DFT results

Formula & Symmetry & Functional & Result \\
\hline
Ni2Zn & P-3m1 & r²SCAN & 3d orbital population per Ni atom (occupied states) 9.0; Ni 3d-band center vs. E$_{F}$ (occupied states) -1.69 eV; 3d orbital population per Zn atom (occupied states) 10; Zn 3d-band center vs. E$_{F}$ (occupied states) -7.29 eV \\
Cu$_{2}$(PO$_{4}$)F & C2/c & r²SCAN & 2p orbital population per F atom (occupied states) 5.7; F 2p-band center vs. VBM (occupied states) -3.95 eV \\
Ni3CdN & Pm-3m & r²SCAN & 3d orbital population per Ni atom (occupied states) 8.8; Ni 3d-band center vs. E$_{F}$ (occupied states) -1.78 eV; 4d orbital population per Cd atom (occupied states) 10; Cd 4d-band center vs. E$_{F}$ (occupied states) -9.24 eV; 2p orbital population per N atom (occupied states) 4.4; N 2p-band center vs. E$_{F}$ (occupied states) -6.42 eV \\
Ba3SrCa3 & P6/mmm & r²SCAN & 5p orbital population per Ba atom (occupied states) 6.0; Ba 5p-band center vs. E$_{F}$ (occupied states) -14.74 eV \\
RaFeOsO$_{6}$ & P312 & r2SCAN+U & 3d orbital population per Fe atom (occupied states) 5.6; Fe 3d-band center vs. VBM (occupied states) -6.20 eV; 5d orbital population per Os atom (occupied states) 4.8; Os 5d-band center vs. VBM (occupied states) -6.12 eV; 2p orbital population per O atom (occupied states) 4.9; O 2p-band center vs. VBM (occupied states) -3.61 eV \\
LaYMn$_{2}$Si$_{2}$ & P4mm & r²SCAN & 5d orbital population per La atom (occupied states) 2.4; La 5d-band center vs. E$_{F}$ (occupied states) -2.17 eV; 4f orbital population per La atom (occupied states) 0.2; La 4f-band center vs. E$_{F}$ (occupied states) -1.75 eV; 4d orbital population per Y atom (occupied states) 2.0; Y 4d-band center vs. E$_{F}$ (occupied states) -2.20 eV \\
FrMgPO₄·6H₂O & F4̄3m & r²SCAN & 1s orbital population per H atom (occupied states) 0.4; H 1s-band center vs. VBM (occupied states) -6.90 eV; 3p orbital population per P atom (occupied states) 1.1; P 3p-band center vs. VBM (occupied states) -4.26 eV; 2p orbital population per O atom (occupied states) 5.1; O 2p-band center vs. VBM (occupied states) -3.01 eV \\
Ba$_{3}$Pd$_{2}$Bi$_{4}$ & C2/m & r2SCAN+rVV10 & 5p orbital population per Ba atom (occupied states) 6.0; Ba 5p-band center vs. E$_{F}$ (occupied states) -14.01 eV; 4d orbital population per Pd atom (occupied states) 9.5; Pd 4d-band center vs. E$_{F}$ (occupied states) -2.85 eV; 6s orbital population per Bi atom (occupied states) 1.8; Bi 6s-band center vs. E$_{F}$ (occupied states) -10.84 eV \\
Rh$_{5}$Ir$_{6}$Zn & Immm & r²SCAN & 4d orbital population per Rh atom (occupied states) 8.2; Rh 4d-band center vs. E$_{F}$ (occupied states) -3.35 eV; 5d orbital population per Ir atom (occupied states) 7.9; Ir 5d-band center vs. E$_{F}$ (occupied states) -3.50 eV; 3d orbital population per Zn atom (occupied states) 10; Zn 3d-band center vs. E$_{F}$ (occupied states) -7.27 eV \\
MnMoTeO$_{6}$ & P2$_{1}$2$_{1}$2 & r2SCAN+U+rVV10 & 5p orbital population per Te atom (occupied states) 1.8; Te 5p-band center vs. VBM (occupied states) -5.07 eV; 2p orbital population per O atom (occupied states) 4.9; O 2p-band center vs. VBM (occupied states) -3.55 eV \\
Y$_{3}$InO$_{6}$ & Cmc2$_{1}$ & r²SCAN & 4d orbital population per Y atom (occupied states) 1.2; Y 4d-band center vs. VBM (occupied states) -2.09 eV; 5s orbital population per In atom (occupied states) 0.6; In 5s-band center vs. VBM (occupied states) -4.60 eV; 5p orbital population per In atom (occupied states) 0.7; In 5p-band center vs. VBM (occupied states) -2.61 eV \\
NiGaAl4 & I41/amd & r²SCAN & 3d orbital population per Ni atom (occupied states) 8.9; Ni 3d-band center vs. E$_{F}$ (occupied states) -2.70 eV; 4s orbital population per Ga atom (occupied states) 1.0; Ga 4s-band center vs. E$_{F}$ (occupied states) -7.34 eV; 4p orbital population per Ga atom (occupied states) 2.6; Ga 4p-band center vs. E$_{F}$ (occupied states) -3.71 eV \\